Nb2VAu9 in P-3m1 | PBEsol (remark: doubtful: the cell and its end members may not have kept one structure) | alloy formation enthalpy from the Pm-3m parent compounds VAu3 and NbAu3: -13.41 meV atom⁻¹